{"compound": "LaPd₆As₄ (lanthanum palladium arsenide)", "space_group": "No. 187", "method": "DFT (r2SCAN)", "modulus of rigidity (G) [GPa]": 28, "E [GPa]": 79}
{"compound": "Ti5TaC3", "space_group": "C2/m", "method": "DFT (r2SCAN)", "modulus of rigidity (G) [GPa]": 65, "E [GPa]": 172}
{"compound": "τ-Ti₂Co₂₁B₆", "method": "DFT (r2SCAN)", "modulus of rigidity (G) [GPa]": 101, "E [GPa]": 265}
{"compound": "SrGa4", "space_group": "I4/mmm", "method": "DFT (r2SCAN)", "modulus of rigidity (G) [GPa]": 32, "E [GPa]": 81}
{"compound": "Rh6ZnIn5", "space_group": "Cmmm", "method": "DFT (r2SCAN)", "modulus of rigidity (G) [GPa]": 74, "E [GPa]": 194}
{"compound": "Y3H2", "space_group": "P63/mmc", "method": "r2SCAN+rVV10", "modulus of rigidity (G) [GPa]": 35, "E [GPa]": 87}
{"compound": "ScZr₂N₃ (scandium zirconium nitride)", "space_group": "No. 71", "method": "DFT (r2SCAN)", "modulus of rigidity (G) [GPa]": 173, "E [GPa]": 420}
{"compound": "Zr2CH", "space_group": "P3m1", "method": "DFT (r2SCAN)", "modulus of rigidity (G) [GPa]": 88, "E [GPa]": 222}
{"compound": "Hf₅MoSi₄ (hafnium molybdenum silicide)", "space_group": "No. 83", "method": "DFT (r2SCAN)", "modulus of rigidity (G) [GPa]": 114, "E [GPa]": 278}
{"compound": "HfTiRe intermetallic", "space_group": "No. 129", "method": "DFT (r2SCAN)", "modulus of rigidity (G) [GPa]": 70, "E [GPa]": 182}
{"compound": "TbPt₇Ge₂ (terbium platinum germanide)", "space_group": "No. 139", "method": "DFT (r2SCAN)", "modulus of rigidity (G) [GPa]": 61, "E [GPa]": 166}
{"compound": "B2 ScCu", "method": "DFT (r2SCAN)", "modulus of rigidity (G) [GPa]": 45, "E [GPa]": 116}